| formula | system | functional | remark | greatest height of the film's N beyond its outermost cations [Å] |
|---|---|---|---|---|
| short-circuited Pt(111)/wurtzite Al0.67Sc0.33N(0001)/Pt(111) capacitor | 8 cation planes thick, ordered alloy with zigzag chains of the rarer cation, fcc Pt strained to fit the film, single domain, with 1/3 F added for each outermost cation at its top interface, polarized away from the top interface, at the interface that the polarization points away from | r2SCAN+rVV10 | not checked against measurements; an interface reacted | 2.13 |